DFT results

| Formula | Space group | Case | Method | Remark | Surface energy per unit area [J m-2] |
|---|---|---|---|---|---|
| TmBiO3 | R3c | (11-20) surface | DFT-r2SCAN | perhaps lowered by a distortion | 0.98 |
| LiFe2CrRh2O8(001) slab | P43212, No. 96 | - | r²SCAN+U | - | 1.66 |
| SnBi4As3(10-14) slab | R3m, No. 160 | - | DFT-r2SCAN | - | 0.22 |
| LuYO2(O2) | Cm | (11-1) surface | DFT-r2SCAN | - | 1.02 |
| MgHf9Ga2Sb4(001) slab | I-42m, No. 121 | - | r²SCAN+rVV10 | - | 1.81 |
| BeSb2 | P41212 | (111) surface | DFT-r2SCAN | - | 0.63 |
| Co4Sn3Ge3Te6(01-12) slab | R-3, No. 148 | no spin | DFT-r2SCAN | may be polar | 0.87 |
| AgMgBeAlTe4 | I-4 | (101) surface | DFT-r2SCAN | - | 0.41 |
| In8SnO8 | Fm-3m | (111) surface | DFT-r2SCAN | - | 0.52 |
| VO | Cmcm | (111) surface | DFT-r2SCAN | - | 1.81 |
| CaFeO3 | Pnma | (010) surface | DFT-r2SCAN | - | 0.99 |
| CsSbP2S6(11-20) slab | P3, No. 143 | - | r²SCAN+rVV10 | perhaps lowered by a distortion | 0.22 |
| Zr3BSe2 | P63/mmc | (10-12) surface | DFT-r2SCAN | - | 1.68 |
| YRhC(001) slab | P42/mmc, No. 131 | - | DFT-r2SCAN | - | 1.60 |
| lanthanum oxytelluride (La2O2Te) | I4/mmm, No. 139 | (102) surface | DFT-r2SCAN | - | 0.77 |
| Cs4Cd2GeSiTe8(021) slab | Cc, No. 9 | - | r²SCAN+rVV10 | perhaps lowered by a distortion | 0.31 |